Mg2PCl (R3m) by GGA-PBE -> shear modulus (Hill average) 11.28 GPa, Young's modulus (Hill average) 29.70 GPa, elastic constant C11 69.27 GPa, elastic constant C12 39.83 GPa, elastic constant C13 12.98 GPa
GaInAsSb (Pmm2) by PET-OMAD-S (machine-learned potential) -> shear modulus (Hill average) 24.59 GPa, Young's modulus (Hill average) 63.35 GPa, Poisson's ratio (Hill average) 0.288, Vickers hardness (empirical estimate) 3.713 GPa, longitudinal speed of sound in a polycrystal 3.849 km/s, transverse speed of sound in a polycrystal 2.099 km/s
Ni2Co3Pd5 (Cmmm) by EAM (force field) -> shear modulus (Hill average) 57.38 GPa, Young's modulus (Hill average) 155.3 GPa
Co5PdGeSi5 (Pmm2) by MACE-MPA-0 (machine-learned potential) -> shear modulus (Hill average) 59.49 GPa, Young's modulus (Hill average) 157.9 GPa, Poisson's ratio (Hill average) 0.328, longitudinal speed of sound in a polycrystal 5.702 km/s, transverse speed of sound in a polycrystal 2.888 km/s, elastic Debye temperature 422.0 K